Computed values

r2SCAN run on sodium metagermanate (#36) finished: electron effective mass = 0.43 electron masses
r2SCAN run on delafossite copper aluminum dioxide (#166) finished: electron effective mass = 0.72 electron masses
PBEsol run on BrClIn2 (#59), 4:4 superlattice (remark: doubtful) finished: electron effective mass = 0.24 electron masses
PBEsol run on Al2SSe (#67), 2:2 superlattice (remark: doubtful: the gap is so narrow that the bands may be inverted) finished: electron effective mass = 0.34 electron masses
WC run on BiSbSe2Te2 (#8), 1:1 superlattice (remark: doubtful: the gap is so narrow that the bands may be inverted) finished: electron effective mass = 0.18 electron masses
PBEsol run on AsMg2PSr (#67), 2:2 superlattice (remark: doubtful: the gap is so narrow that the bands may be inverted) finished: electron effective mass = 0.26 electron masses
PBEsol run on Pb2Sn4S4TeSe (Cm), 1 + 1 superlattice finished: electron effective mass = 0.25 electron masses
PBEsol run on potassium chloroaurate (#15) (remark: doubtful) finished: electron effective mass = 3.79 electron masses
PBEsol run on AsInK (#12) finished: electron effective mass = 0.16 electron masses
r2SCAN run on AuLa2LiO2STe (#6), 2:2 superlattice finished: electron effective mass = 0.45 electron masses
r2SCAN run on Al2Ga2Se3STe2 (Cm), 1 + 1 superlattice finished: electron effective mass = 0.35 electron masses
r2SCAN run on AuLa2LiO2S2 (#115) finished: electron effective mass = 0.38 electron masses
GLLB-SC run on α-cristobalite germanium(IV) oxide finished: electron effective mass = 0.51 electron masses
MS1 run on scandium sesquitelluride (#109) finished: electron effective mass = 2.88 electron masses
LDA run on Ca2Sn4Se3S3 (P2/c), 2 + 2 superlattice (remark: doubtful: the gap is so narrow that the bands may be inverted) finished: electron effective mass = 0.14 electron masses
HSE06 run on MgSe2Zn (#65), 1:1 superlattice finished: electron effective mass = 0.18 electron masses
optB88-vdW run on Hg2Mg4S2SeTe3 (#8) finished: electron effective mass = 0.09 electron masses
HSE06 run on AlCu2GaTe4 (#82), 1:1 superlattice (remark: doubtful) finished: electron effective mass = 0.24 electron masses
mTASK run on BaBi2Cd2H2Sr (#99), 1:1 superlattice finished: electron effective mass = 0.18 electron masses
HSE06 run on CCuNSe (#160) finished: electron effective mass = 0.45 electron masses
HSE06 run on magnesium gallium selenide (#111) finished: electron effective mass = 0.18 electron masses
r2SCAN run on Bi2O8SbV (#13), 2:2 superlattice finished: electron effective mass = 1.49 electron masses
LDA run on CdS6Zn5 (#146) finished: electron effective mass = 0.16 electron masses
rev-vdW-DF2 run on phosphorus nitride dichloride (#36) finished: electron effective mass = 1.89 electron masses